[PBE0-D3(BJ)] gas-phase reaction InH2Et → InHEt + H: R(In-H_LG) in the reactant, LG = leaving group = 1.735 angstrom, total bond order to the leaving ligand (Wiberg-Mayer analysis) = 0.92, relaxed force constant of the breaking bond = 180 N/m, net Bader charge on the leaving group in the reactant = -0.38 e, electronic bond dissociation energy without fragment relaxation = 299 kJ mol⁻¹
[RPBE//r²SCAN+rVV10] otherwise H-terminated Ge(111), reaction CH3* + H* → CH4(g) (recombinative desorption) at two neighbouring top atoms (Ge-CH3 and Ge-H), 1.25 nm² cell (remark: not checked against measurements): reaction energy including product desorption = 0.57 eV, reaction energy to the adsorbed products, before desorption = 0.65 eV, energy of desorption of the gaseous product = -0.08 eV
[DFT (r2SCAN)] Rh (#225), cleavage through a sheet of Ge on Rh sites in the (111) plane, 4.0 Ge per nm² or 1 per 4 primitive cells of the plane, neutral cell, cut between atomic planes 2.19 Å apart, with Ge on the relaxed surface after cleaving: WF (of the face with Ge) = 4.93 eV
[rev-vdW-DF2] elementary step CH₃CCH* + * → CH₃CC* + H* on Ir(111) (remark: this method missed its lab check): forward activation barrier from the adsorbed reactant = 1.25 eV, apparent activation energy relative to the gas-phase reactant = -1.80 eV
[r²SCAN+rVV10] La/Ga co-doped SrTiO₃ perovskite (1 La replacing Sr and 1 Ga replacing Ti per 8 f.u.), one quasi-random cell, stress-free, space group P1 (remark: not checked against measurements; its symmetry isn't settled): computed Eg = 2.41 eV
[PBE0-D3(BJ)] gas-phase reaction PPh3 → PPh2 + Ph (remark: not checked against measurements): bond dissociation enthalpy (BDE) at 298 K = 329.0 kJ mol⁻¹, molar reaction entropy Δ_rS_m at 298 K and 1 bar = 202 J/(mol K)
[DFT (r2SCAN)] H interstitial in amorphous In-Zn-O (In:Zn = 1:2), 156-atom sample no. 2 (remark: a learned potential made the glass; the activation energy is too high, to judge by measurements; corrected for the glass's own relaxation): long-range migration barrier from the lowest-energy site, charge state +1 = 1.50 eV
[rev-vdW-DF2//r²SCAN+rVV10] bare Ru(0001) surface, reaction Ru(tmm)(CO)3 → Ru(tmm)(CO)2* + CO* (Ru(tmm)(CO)3 = tricarbonyl(trimethylenemethane)ruthenium), 1.01 nm² cell (remark: r2SCAN+rVV10 missed its lab check on barriers; an unconfirmed saddle; the adsorbed molecule has a nearly broken bond): transition-state energy relative to the adsorbed state = 0.20 eV
[r²SCAN+rVV10] BCl₃(ads) on Si₀.₅Ge₀.₅(100)-(2×1)-Cl, with two Cl per dimer, one on each atom, coverage 0.82 per nm², intact (remark: not checked against measurements; one random arrangement of the alloy): electronic adsorption energy ΔE_ads, exothermic negative = -0.26 eV
[r²SCAN-D4/SMD//B3LYP-D4 with 12 explicit outer waters] aqueous half-reaction [Cu(C2H3N)(H2O)4]²⁺ + e⁻ ⇌ [Cu(C2H3N)(H2O)3]⁺ + H2O, ligand, in any protonation state: acetonitrile (remark: the method's mean absolute error on like measurements is 0.30 V): E° vs SHE = 0.37 V
[rev-vdW-DF2//r²SCAN+rVV10] GaMe3 adsorbed on AlN(0001), with NH2 on three in four of the top Al atoms and NH3 on the rest, coverage 1.00 per nm², intact (remark: not checked against measurements; the slab has an unscreened polarization field): electronic adsorption energy ΔE_ads, exothermic negative = -0.62 eV
[r²SCAN+rVV10 with PBEsol's Born charges and ε∞] TiO₂:Sn (rutile, 1 Sn_Ti in 8 f.u.), (110) film at +2% biaxial strain, space group Cm, the ideal rutile cell's axes a ≤ b, single domain at 0 K and fixed strain (remark: this method missed its lab check; the cell is polar, so this may be a frozen ferroelectric's response; undoped rutile TiO2 comes out much too soft): mean static dielectric constant ε0 = 239, static relative permittivity along the film normal = 93.5, static dielectric tensor component εaa = 169, b-axis static dielectric constant = 169, c-axis static dielectric constant = 379
[DFT (r2SCAN)] In₂O₃ in the amorphous phase, O atom (bonded to 3 In; 3.20 Å from the defect) at interstitial H (charge +1; as a hydroxyl; nearest metals In at 2.5 Å, In at 2.5 Å, In at 2.6 Å, In at 2.7 Å and In at 2.8 Å) (remark: not checked against measurements; a learned potential made the glass; without the cell's charged background, about 0.2 eV higher per unit of positive charge; with the core hole its sign may differ): O 1s XPS binding energy shift (initial-state approximation) referenced to the mean of all O sites in the defect-free film = -0.05 eV, O 1s BE shift (initial state only, same atom, defective minus pristine) = 0.17 eV
[r²SCAN on r²SCAN+rVV10 geometries] bare monoclinic HfO2(-111), Cl atom (bonded to Al, and to Hf of the surface) of intact adsorbed AlMe2Cl, coverage 0.76 per nm²: Cl Bader charge (ground state) = -0.79 e, Bader charge on core-ionised Cl, counting the hole's positive charge = -0.02 e, gain in QTAIM electron population of the adsorbate due to the core hole (exaggerates the charge transfer) = 0.17
[DD-RSH-CAM] orthorhombic GeSe, substitutional sulfur on the selenium site (S_Se): d_min(S–Ge), q = 0 = 2.41 angstrom, displacement of S from the lattice site in charge state 0 = 0.09 angstrom
[RPBE] Mo self-diffusion along the coincidence interface of Mo(110) with Ta-terminated WC-type TaN(0001), matched at 15:14 surface cells, rotated by 0.4°, TaN strained by 1.4% and -0.7% (remark: the same calculation in r2SCAN missed its lab check; an idealized interface): E_f(V_Mo) = 2.62 eV
[ωB97M-V//ωB97X-D3(BJ)] gas-phase ligand-exchange reaction SiBr₄ + AlH(CH₃)₂ → SiHBr₃ + Al(CH₃)₂Br (remark: not checked against measurements): molar reaction enthalpy ΔrH at T = 298 K = -91.2 kJ mol⁻¹, reaction free energy ΔG at 100 °C and 1 bar = -97.3 kJ mol⁻¹, reaction free energy ΔG at 200 °C and 1 bar = -99.1 kJ mol⁻¹, reaction free energy ΔG at 300 °C and 1 bar = -100.9 kJ mol⁻¹, reaction free energy ΔG at 400 °C and 1 bar = -102.7 kJ mol⁻¹
[a mean-field microkinetic model on rev-vdW-DF2 (worse than guessing on published processes)] thermal ALD of Al₃Ta on Al-terminated Al₃Ta(110) using TaF₅ followed by AlH₃(N(CH₃)₃), doses: 10 Pa for 2 s then 100 Pa for 10 s, with 5 s purges (remark: this model missed its lab check; some by-products' volatility is assumed; the cycles deposit an excess of the co-reactant's metal, off the film's composition; the amount may depend on the film's assumed reach; the co-reactant alone keeps depositing its own metal): net Al atom uptake per ALD cycle at 200 °C = 780 atoms/nm², net Ta atom uptake per ALD cycle at 200 °C = 7.1 atoms/nm²
[HSE06-D3(BJ)//r²SCAN+rVV10] Si₀.₇₅Ge₀.₂₅(001) 2×1, Cl-covered, strained to Si, −1.0%, reaction SiH4(g) + Cl* → H* + SiH3Cl(g) (exchange with a surface group; the two bonds swap partners) at a surface Si atom, 2.36 nm² cell (remark: not checked against measurements; one random arrangement of the alloy): forward reaction barrier from the adsorbed state = 1.50 eV, transition state energy with respect to the isolated reactants = 1.33 eV, energy barrier of the reverse surface reaction, from adsorbed products = 1.35 eV
[RPBE//rev-vdW-DF2] surface reaction TiBr₄(ads) → TiBr₃(ads) + Br(ads) on C49-TiSi₂(021) with Si termination (lattice parameters a < c < b) (remark: this method puts whole depositions too far uphill; the surface itself rearranges): ΔE_rxn (species adsorbed separately) = -0.56 eV
[a collision-limit estimate on CCSD(T)//PBE0-D3(BJ)] the gas-phase reaction GaMe2(nPr) → GaMe2 + nPr (remark: not checked against measurements): upper limit of log10 k∞ (k∞ in s⁻¹) at 200 °C = -14.4, upper limit of log10 k∞ (k∞ in s⁻¹) at 300 °C = -8.5, upper limit of log10 k∞ (k∞ in s⁻¹) at 400 °C = -4.4
[DFT (PBEsol)] monoclinic P21/c HfO₂ with 6.25% Sc substitution on the cation sublattice and, on the O sublattice, 1.56% charge-compensating plus 3.12% uncompensated vacancies, stress-free, one quasi-random Hf30Sc2O61 cell (remark: not checked against measurements): ⟨ε^S⟩, static relative permittivity = 18.4, mean optical dielectric constant = 5.39, minimum principal static dielectric constant (clamped, constant strain) = 15.5, intermediate principal static dielectric constant (strain-clamped) = 19.0, largest principal static dielectric constant at fixed strain = 20.8
[a collision-limit estimate on r²SCAN-D4//PBE0-D3(BJ)] gas-phase reaction V(OSiMe3)4 → V(OSiMe3)3 + OSiMe3 (remark: not checked against measurements): upper limit of log10 k∞ (k∞ in s⁻¹) at 200 °C = -24.6, upper limit of log10 k∞ (k∞ in s⁻¹) at 300 °C = -16.5, upper limit of log10 k∞ (k∞ in s⁻¹) at 400 °C = -10.8
[r²SCAN+rVV10] O-deficient, Nd-doped monoclinic ZrO₂ (P21/c), 6.25% of cation sites holding Nd and 1.56% of O sites empty for charge neutrality, clamped to the polar phase's (001) plane at +2% biaxial strain, in its own lowest orientation, one quasi-random Zr30Nd2O63 cell: mass density ρ = 5.845 g/cm3, effective polar phonon frequency = 336 cm^-1